DD-r2SCANH predicts that C$_{14}$H$_{16}$Cl$_2$N$_2$O$_6$ (P$\bar{1}$) ((100) biaxial strain, ε = +2.4%) has a calculated electronic band gap of 4.17 eV.
HSE predicts that Hf$_2$IrPdSi$_2$ (P2$_1$/m) has a density of states N(E) averaged over approximately E$_F$ ± 0.4 eV of 0.395 states/eV per atom.
TASK predicts that Nb$_3$Al$_2$Mo$_4$ (P$\bar{3}$m1) (-3% axial strain in the [1$\bar{1}$00] direction) has a density of states N(E) averaged over approximately E$_F$ ± 0.2 eV of 0.537 states/eV per atom.
mBEEF gives TeO2 (C2/c) an electron effective mass m* of 0.50 m₀.
As measured, unstrained WSnO4 (α, Pnna) has a band gap of 1.7 eV (approximate). HSEsol gives WSnO$_4$ (Pnna) (strained +4.5% in shear between [001] and [100]) a calculated electronic band gap of 2.21 eV.
GGA-PBEsol predicts that TaCu$_3$Al$_2$ (P6$_3$/mmc) has a bulk modulus B of 158 GPa.
SCAN predicts that YSn$_2$ (P6/mmm) has a density of states N(E) averaged over approximately E$_F$ ± 0.2 eV of 0.666 states/eV per atom and a ⟨v$_F$⟩ of 6.312 10⁵ m/s.
r²SCAN gives CuBS2 (P21) a mean atomic volume of 15.8 A^3/atom.